Calculated properties

We ran r²SCAN on Sr3Cu3Si (C2/m, no. 12) and found that its mean Bader basin volume (Sr) is 22.6 Å³, its mean Bader basin volume (Cu) is 28.2 Å³ and its mean Bader basin volume (Si) is 26.4 Å³.